Calculated properties

CuAuB$_{2}$S$_{4}$ in P1 by hybrid DFT (HSE06) => calculated VBM–CBM gap 1.91 eV
antiperovskite Mn4N in Pm-3m, H substituting for N, 1 in 7 by hybrid DFT (HSE06) => net spin magnetisation per cell 105.7 Bohr magnetons, maximum site-projected spin moment 4.118 Bohr magnetons
double perovskite Ba2MgUO6, Ba-site K, on 1 of 8 sublattice sites by DFT (r2SCAN) => a-axis lattice constant 8.375 angstrom, average distance from the impurity site to the 12 nearest atoms 3.013 angstrom, ΔV$_{atom}$/V$_{atom}$ -0.561 %
LaBiO4 in P21/c by SG4 => calculated largest eigenvalue gap in the neighborhood of the Fermi level 2.098 eV, calculated gap between the highest occupied and lowest unoccupied levels 0.932 eV